DFT results

r²SCAN predicts that La2MoO6 in I-42m has a net magnetic moment of 0.0 μB/atom.
r²SCAN gives the (133) surface of Y3CuTe5 in Cm a surface energy of 0.4 J/m2.
r²SCAN+U gives Cu2O(O2) in C2/c a shear modulus of 47 GPa and a Young's modulus of 126 GPa.
r²SCAN gives CaCrSi in P4/nmm a volume of 21 Å³/atom.
r²SCAN gives the (10-14) surface of NaInS2 in R-3m a surface energy of 0.3 J/m2.
r²SCAN+U predicts that Cu2BeO3 in P-4m2 has a formation energy of -0.8 eV/atom.
r²SCAN predicts that Li3SrGaSe4 in Pnma has a density of 3.70 g/cm³ and a cohesive energy of 3.61 eV/atom.
HSE06+D3 gives Cd7GeTe8 in P3m1 a computed band gap with spin-orbit coupling of 0.84 eV, a density of 5.75 g/cm³ and an energy above competing phases of 69 meV/atom.
r²SCAN+rVV10 predicts that PdZrF8 in P4/mmm has a volume of 13 Å³/atom.
r²SCAN predicts that Nb2HgZn2Al2Si2 in Cmcm has a formation energy of -0.3 eV/atom.
r²SCAN+rVV10 gives Mg2Cr2S5 in Cmc21 a volume of 18 Å³/atom.
r²SCAN+U+rVV10 predicts that Rb7Mn2I11 in C2 has a formation energy of -1.4 eV/atom.
r²SCAN gives Sr4SnO5 in I4/mmm a volume of 19 Å³/atom.
r²SCAN+U predicts that CaFeO(AsO4) in P212121 has a formation energy of -2.1 eV/atom.
r²SCAN+U gives FeOF in P-6m2 a net magnetic moment of 0.0 μB/atom.
r²SCAN gives Ca3Ti2VN6 in P-1 a computed band gap of 0.6 eV.
r²SCAN+rVV10 predicts that Li3MnBiTe in R-3m has a volume of 23 Å³/atom.
r²SCAN+rVV10 predicts that a LiAlV2S6(100) slab in C2 has an ionization energy of 5.9 eV.
r²SCAN predicts that an Ag3VO4(101) slab in I-42m has a surface energy of 0.5 J/m2.
r²SCAN+rVV10 gives Rb2CuPd2S4 in Pm a density of 4.46 g/cm³ and an energy above competing phases of 36 meV/atom.
r²SCAN predicts that C15 TiCr2 has a formation energy of 0.1 eV/atom.
r²SCAN+U gives Ni2HfO5 in Pnnm a net magnetic moment of 0.0 μB/atom.
r²SCAN+rVV10 gives Ru2InSb5 in Cmc21 a formation energy of -0.1 eV/atom.
r²SCAN+U predicts that Zn2CoF6 in P42/mnm has a computed least direct gap of 3.58 eV.
r²SCAN predicts that Li4CaSeI4 in P3m1 has a net magnetic moment of 0.0 μB/atom.
r²SCAN+rVV10 gives IrPtSnSiSb in P1 a net magnetic moment of 0.0 μB/atom.
r²SCAN+U+rVV10 gives InGeF7 in Pnma (no spin) a volume of 13 Å³/atom.
r²SCAN predicts that K8SrCdW4ReO20(AsO4) in P1 has a density of 4.20 g/cm³, an energy above competing phases of 37 meV/atom and a cohesive energy of 5.24 eV/atom.
r²SCAN predicts that Ti4ZnN2 in Cmcm has a density of 5.51 g/cm³, an energy above competing phases of 16 meV/atom, a cohesive energy of 5.54 eV/atom and a states at Fermi level of 0.34 per eV per atom.
r²SCAN predicts that La3Al7 in Cmcm has a formation energy of -0.5 eV/atom.
r²SCAN predicts that the (001) surface of YCoSi2 in Immm (no spin) has a surface energy of 1.6 J/m2.
r²SCAN gives AlSeF7 in P1 (no spin) a formation energy of -2.7 eV/atom.